Simulation summary

Sc5FeZn4 (P4/mmm), (110) surface, 6.8 Å film / GGA-PBEsol / mean NN distance: 2.742 Å / geometric slab thickness excluding atomic radii: 4.720 Å / minimum interatomic distance: 2.503 Å
GaCuAu4, (010)-oriented slab, ~11 Å thick ({001} of the parent tetragonal lattice), outermost Au replaced by Pd / GGA-PBEsol / mean NN distance: 2.551 Å / thickness between the outermost atoms: 8.351 Å / shortest interatomic distance between a substituted site and the remainder of the film: 2.476 Å
Ir5Cr (Cmmm, No. 65), (010) slab, d_slab = 5.7 Å / GGA-PBEsol / mean NN distance: 2.591 Å / geometric slab thickness excluding atomic radii: 3.534 Å / minimum interatomic distance: 2.590 Å
ZrReS4 (C2/m), sheet, 2 layers / r²SCAN+rVV10 / mean NN distance: 2.414 Å / thickness between the outermost atoms: 9.384 Å / average interlayer spacing: 6.026 Å
Na3ScF6 (P21/c), (001) surface, 12.2 Å film / HSE / mean NN distance: 2.080 Å / geometric slab thickness excluding atomic radii: 11.96 Å / minimum interatomic distance: 1.970 Å
NbTi4Ge3 (I4/mcm, No. 140), (101) slab, d_slab = 9.0 Å / r²SCAN / mean NN distance: 2.608 Å / geometric slab thickness excluding atomic radii: 7.797 Å / minimum interatomic distance: 2.557 Å
tin arsenide (R3m, No. 160), two-dimensional structure, 2 layers thick / r²SCAN+D3(BJ) / mean NN distance: 2.631 Å / thickness between the outermost atoms: 13.46 Å / average interlayer spacing: 8.186 Å
AgAuCaSr, (110)-oriented slab, ≈8 Å thick, Ag → Hg substitution at the outermost Ag sites / GGA-PBEsol / mean NN distance: 3.114 Å / thickness between the outermost atoms: 5.597 Å / shortest interatomic distance between a substituted site and the remainder of the film: 3.170 Å
CsTl2NbTe4 (I-42m), (001) surface, 13.5 Å film / HSE / mean NN distance: 2.957 Å / geometric slab thickness excluding atomic radii: 12.07 Å / minimum interatomic distance: 2.596 Å
In2Mg6N (Fm-3m, No. 225), (111) slab, d_slab = 15.3 Å / r²SCAN / mean NN distance: 2.369 Å / geometric slab thickness excluding atomic radii: 13.33 Å / minimum interatomic distance: 2.151 Å
Zn4Pd5Sc (P4/mmm, No. 123), (110) slab, d_slab = 6.7 Å / r²SCAN / mean NN distance: 2.606 Å / geometric slab thickness excluding atomic radii: 4.908 Å / minimum interatomic distance: 2.523 Å
K2N2Cl, (010) film, about 8 Å thick (on the ordered crystal's own axes), with Rb for the outermost K / GGA-PBEsol / mean NN distance: 2.173 Å / thickness between the outermost atoms: 6.595 Å / shortest interatomic distance between a substituted site and the remainder of the film: 2.798 Å
Al2MoTi (Imm2, No. 44), (010) slab, d_slab = 8.4 Å / r²SCAN / mean NN distance: 2.640 Å / geometric slab thickness excluding atomic radii: 6.558 Å / minimum interatomic distance: 2.546 Å
vanadium(III) oxyfluoride (P41212, No. 92), (001) slab, d_slab = 7.6 Å / HSE / mean NN distance: 1.889 Å / geometric slab thickness excluding atomic radii: 6.171 Å / minimum interatomic distance: 1.777 Å
Co4YBaP4 (P4/mmm, No. 123), (101) slab, d_slab = 7.0 Å / GGA-PBEsol / mean NN distance: 2.316 Å / geometric slab thickness excluding atomic radii: 6.294 Å / minimum interatomic distance: 2.075 Å
dicalcium manganate (Pbam, No. 55), (010) slab, d_slab = 13.9 Å / HSE / mean NN distance: 2.004 Å / geometric slab thickness excluding atomic radii: 12.69 Å / minimum interatomic distance: 1.852 Å